DFT results

Crystal & Space group & Method & Result \\
\hline
monoclinic SnAg$_{2}$F$_{8}$ & C2/m & r2SCAN shifted to the HSE06 gap & n (E ∥ b, λ = 589 nm) 1.76; principal refractive index at 589 nm (axis inclined 33° to c) 1.76; n(589 nm) at 21° from the a axis 1.94 \\
monoclinic MnPbRbCl$_{5}$ & C2/c & r2SCAN+U+rVV10 shifted to the HSE06 gap & refractive index at 589 nm nearly normal to the bc plane 1.79; principal refractive index at 589 nm (axis inclined 6° to c) 1.81; n (E ∥ b, λ = 589 nm) 1.82 \\